Calculations on Nb substituting for Cd in wurtzite CdSe in P63mc (12.5% Nb) with GAM (remark: doubtful: the moment doesn't fit the electron count, so bands are partly filled on this k-mesh) yield a M_tot per cell of 2.594 μB and a largest local spin magnetic moment μ_spin of 1.696 μB.

With HSE06, we obtain for a Zn-for-Al substitution (8-fold site) in tetragonal Al3Rh2Ru in P4/mmm (substituted fraction x = 1/12) a density of electronic states g(E) within roughly 0.4 eV on either side of the Fermi level of 0.215 states/eV per atom.